DFT results

1. BaMgIr [No. 129], compare: mixture: DFT-LDA calculated band gap in LDA 0.00 eV
2. MgTa6S3 [No. 139], face: (0 0 1): r2SCAN+rVV10 mean surface energy of the equilibrium shape 0.70 J/m², share of the equilibrium shape on its main form of face 73 %, flatness of the equilibrium shape 5.54, elongation of the equilibrium shape 1, sphericity of the equilibrium shape 0.59, formation energy of a 5 nm particle -0.518 eV per atom